DFT results

Q: What does r²SCAN give for Zr$_4$BN (R$\bar{3}$m)?
A: The volume is 17.5 Å3/atom.

Q: What does r²SCAN give for a ScPt$_2$B(11$\bar{2}$3) slab (P6$_2$22)?
A: The surface energy per unit area is 2.02 J m-2.

Task: estimate the B3LYP result for TiZn$_8$In$_7$P$_8$S$_8$ (R3m).
Answer: maximum magnetic moment on an individual atom 0.76 Bohr magnetons and volume magnetization μ$_{0M}$ 0.00 T

Task: estimate the HSE result for InAl$_7$Ge$_8$O$_{28}$ (P1).
Answer: theoretical band gap E$_g$ 5.27 eV

Q: What does r²SCAN give for a Li$_4$YAs$_2$(10$\bar{1}$1) slab (R$\bar{3}$m)?
A: The WF is 1.66 eV.

Q: What does r2SCAN+rVV10 give for C3H4O2N2 (C2/c)?
A: The net magnetic moment μ is 0.00 Bohr magnetons per atom.

Task: estimate the r2SCAN+rVV10 result for the (100) surface of HgAl2Te4 (I-4).
Answer: E$_{vac}$ − E$_{CBM}$ (semilocal DFT) 4.46 eV and E$_{vac}$ − E$_{VBM}$ (semilocal DFT) 5.99 eV

Q: What does r²SCAN give for the (301) surface of Mn4Co11Ge5 (I4/m)?
A: The surface energy per unit area is 2.28 J m-2.

Task: estimate the r2SCAN+rVV10 result for CsBiTe$_2$ (R$\bar{3}$m).
Answer: elastic shear modulus 16 GPa and Young's modulus E 40 GPa

Q: What does r²SCAN give for CdAlSbS (P3m1)?
A: The volume is 27.3 Å3/atom.

Q: What does r2SCAN+rVV10 give for a Ge$_3$Si(001) slab (P$\bar{4}$m2) (remark: may be polar)?
A: The surface energy per unit area is 1.31 J m-2.

Task: estimate the r²SCAN result for Cr6Ni16Si7 (Fm-3m).
Answer: incompressibility 187 GPa